We ran HSE on the (H_i–O_i) defect complex in polar orthorhombic HfO2 [Pca21] (lowest-energy configuration for each charge state) (remark: not checked against measurements) and found that its defect level E(+1/-1) − E_v, hydrostatic strain with ΔV/V₀ = -1.5% is 2.000 eV, its defect level E(+1/-1) − E_v, hydrostatic strain with ΔV/V₀ = +1.5% is 1.981 eV, its thermodynamic transition level ε(+1/-1) relative to the valence band maximum under -2% biaxial strain in the (001) plane is 1.966 eV, its thermodynamic transition level ε(+1/-1) relative to the valence band maximum under +2% biaxial strain in the (001) plane is 1.954 eV, its (+1/-1) charge transition level above the VBM at -1% strain under uniaxial stress along [100] is 1.975 eV and its (+1/-1) charge transition level above the VBM at +1% strain under uniaxial stress along [100] is 1.996 eV.

When the (As_Si–V_Si) defect complex in diamond cubic Si (lowest-energy configuration for each charge state) is calculated with HSE (remark: the spin is unsure), the defect level E(0/-1) − E_v, hydrostatic strain with ΔV/V₀ = -1.5% is 0.728 eV, the defect level E(0/-1) − E_v, hydrostatic strain with ΔV/V₀ = +1.5% is 0.863 eV, the E_v-referenced 0/-1 charge-state transition energy at +2% biaxial strain in the (001) plane, most favourable orientation is 0.679 eV and the (0/-1) charge transition level above the VBM at +1% strain under uniaxial stress along [110], most favorable defect orientation is 0.768 eV.

We ran HSE on the point defect Ca_Si in 4H-SiC (lowest-energy configuration for each charge state) (remark: not checked against measurements) and found that its defect level E(-1/-2) − E_v, hydrostatic strain with ΔV/V₀ = -1.5% is 1.601 eV, its defect level E(-1/-2) − E_v, hydrostatic strain with ΔV/V₀ = +1.5% is 1.556 eV, its thermodynamic transition level ε(-1/-2) relative to the valence band maximum under -2% biaxial strain in the (001) plane is 1.568 eV, its thermodynamic transition level ε(-1/-2) relative to the valence band maximum under +2% biaxial strain in the (001) plane is 1.408 eV, its (-1/-2) charge transition level above the VBM at -1% strain under uniaxial stress along [100], most favorable defect orientation is 1.528 eV and its (-1/-2) charge transition level above the VBM at +1% strain under uniaxial stress along [100], most favorable defect orientation is 1.530 eV.